Calculations on Hf on Mo's site beside an adatom of H in free-standing monolayer 2H-MoSe2 with r2SCAN+rVV10 + spin-orbit coupling (remark: depends on the cell's size; the same atoms are lower as another defect; such values missed their lab check) yield a transition level above valence band (+1/0) of -0.25 eV, a transition level below conduction band (+1/0) of 1.72 eV and a transition level relative to the vacuum level (+1/0) of -5.73 eV.
With a mean-field microkinetic model on RPBE//rev-vdW-DF2 (worse than guessing on published processes), we obtain for thermal ALD of CuAl on Al/Cu-terminated η2-CuAl(001) (axes b < c < a) from [Cu(iPr-amd)]2, then Al(C2H5)3 (doses: 10 Pa for 2 s then 100 Pa for 10 s, with 5 s purges, iPr-amd: N,N'-diisopropylacetamidinate) (remark: this model missed its lab check; growth from the precursor alone may be false; the precursor already loosens a ligand as it lands; the model has no sink for the precursor's carbon, so any that stays limits growth; no growth of CuAl; that may be false, as this functional puts deposition too far uphill) a net Al growth per cycle (100 °C) of 0.00 atoms/nm² and a net Cu growth per cycle (100 °C) of 0.00 atoms/nm².
Calculations on an O atom (bonded to 2 In and 1 Ga; 3.36 Å from the defect) at an O vacancy (charge +2; the missing O was bonded to 3 In and 1 Ga; nearest metals In at 2.3 Å, Ga at 2.4 Å, In at 2.6 Å, In at 2.8 Å and In at 3.8 Å) in amorphous In-Ga-O with In:Ga = 1:1 with DFT (r2SCAN) (remark: such values missed their lab check; a learned potential made the glass) yield a quadrupole coupling C_Q of ¹⁷O of 3.30 MHz and a field-gradient asymmetry η of 0.72.
Calculations on an interstitial Re atom paired with a vacancy on the Co sublattice in cobalt disilicide in Fm-3m (in a hole beside the vacant site) with RPBE (remark: not checked against measurements) yield a formation energy relative to that of Re on Co's site of -0.07 eV, a formation energy relative to that of Re's most stable site (extreme Co-rich limit, where a native defect costs no energy) of 1.02 eV, a formation energy relative to that of Re's most stable site (extreme Si-rich limit, where a native defect costs no energy) of 0.07 eV and a formation energy relative to that of Re's most stable site (chemical potentials midway between their two extremes) of 0.52 eV.
With r2SCAN on PBEsol geometries, we obtain for antisite disorder in Ru2Al3 in I4/mmm (long-range order parameter 0.00, where 1 is ordered and 0 random, begun with parallel moments) (remark: the lattice partly rebuilt itself on relaxing; a cell changed shape, which a film might not allow; this functional tends to overestimate metals' moments; relaxed without spin) a mean size of an atom's magnetic moment of 0.01 μB and a largest size of an atom's magnetic moment of 0.28 μB.
With harmonic transition-state theory on RPBE//rev-vdW-DF2, we obtain for the dissociation of adsorbed H<sub>2</sub>O into adsorbed OH and H on Cl-precovered Ru(0001) (6.9 Cl atoms per nm²) (supercell area of 1.02 nm²) a log10 of the forward rate constant in s⁻¹ (200 °C) of -0.1, a log10 of the forward rate constant in s⁻¹ (300 °C) of 2.3, a log10 of the forward rate constant in s⁻¹ (400 °C) of 4.0, a log10 of the backward rate constant in s⁻¹ (300 °C, per site at unit coverages) of 8.5 and a log10 of the reaction probability per collision from the gas (300 °C, if the layer doesn't block it) of -13.4.
With ωB97M-V//r2SCAN+rVV10, we obtain for the reaction Ni(CO)4 → Ni(CO)3* + CO (neutral ligand's displacement) on alpha-cristobalite SiO<sub>2</sub> (101) surface, single silanol coverage 4.9 /nm² (1.63 nm² supercell) (remark: not checked against measurements) an activation barrier (from the adsorbed state) of 0.98 eV, a transition-state energy (relative to the separated reactants) of 0.48 eV, a reverse barrier (from the adsorbed products) of 0.04 eV and an overall barrier (largest rise from any state to a later one, desorption included) of 1.10 eV.
Calculations on Fe_4/1T-HfS<sub>2</sub> (monolayer) (lowest-energy geometry found, no chemical reaction with the support) with rev-vdW-DF2 (remark: the same calculation in r2SCAN+rVV10 missed its lab check) yield a binding energy per atom against isolated adatoms (positive if bound) of -0.25 eV, an energy to detach one atom as an isolated adatom of -0.13 eV, an energy per atom relative to the bulk metal of 1.39 eV and a binding energy per atom against free atoms (positive if bound) of 3.64 eV.